PbCd2S3 [Imm2], +3% uniaxial strain along [001]; PBEsol (remark: without LO-TO splitting); highest optical phonon frequency at Γ 284 cm-1